DFT results

Formula; Space group; Case; Functional; Remark; Result
UCm2O5; No. 166; -; r2SCAN; -; largest atomic magnetic moment 6.32 μ_B
Sr2SiSe4; No. 14; -; HSEsol; -; V/N 27.2 Å3/atom
TiNbAs; No. 62; -; r2SCAN; -; V/N 16.7 Å3/atom
BaCrO3(TeO3); No. 4; -; r2SCAN+U; -; "D_calc 4.44 g/cc; energy relative to competing phases 174 meV atom⁻¹"
Ag2PdO2; No. 71; -; HSE06; -; calculated E_gap 1.16 eV
MnV4N5; No. 8; -; r2SCAN; -; net spin moment 0.00 μ_B/atom
DyMg7; No. 166; non-spin-polarized; PBE; 4f levels left out; calculated E_gap 0.00 eV
BaNiSi; P4/nmm; -; r2SCAN+rVV10; -; net spin moment 0.00 μ_B/atom